First-principles data

When the reaction Ru(acac)2(CO)2 → Ru(acac)2(CO)* + CO (Ru(acac)2(CO)2 = bis(acetylacetonato)dicarbonylruthenium) at a full inhibitor layer of acetic acid (bound by AcOH + OH* → C2H3O2* + H2O; 3.4 per nm²) on amorphous SiO2 with 4.1 OH per nm² (1.45 nm² cell, gas at 10 Pa) is calculated with transition-state theory on r2SCAN+rVV10 (remark: not checked against measurements; an unconfirmed saddle; crowded by its periodic images; one patch of a glass that a learned potential made; the separated products may be too high; the slab has a lower form; with estimated vibrations), the log10 of net reaction events per site per second at 150 °C, disregarding competing reactions is -18.6, the log10 of net reaction events per site per second at 250 °C, disregarding competing reactions is -15.8 and the log10 of net reaction events per site per second at 350 °C, disregarding competing reactions is -13.8.
When the reaction N-H* + Si2H6 → N-SiH2(SiH3)* + H2 on NH₂/NH-terminated amorphous Si₃N₄ (4.3 NH₂/nm², 4.3 NH/nm²) (1.16 nm² slab cell, gas phase at 10 Pa) is calculated with transition-state theory on HSE06-D3(BJ)//r2SCAN+rVV10 (remark: r2SCAN+rVV10 missed its lab check on sticking probabilities; a lower path may exist; its edge-sharing tetrahedra may be unusually reactive; one patch of a glass that a learned potential made; the slab has a lower form), the log10 of net reaction events per site per second at 150 °C, disregarding competing reactions is -8.3, the log10 of net reaction events per site per second at 250 °C, disregarding competing reactions is -6.7, the log10 of net reaction events per site per second at 350 °C, disregarding competing reactions is -5.6 and the log10 of net reaction events per site per second at 450 °C, disregarding competing reactions is -4.9.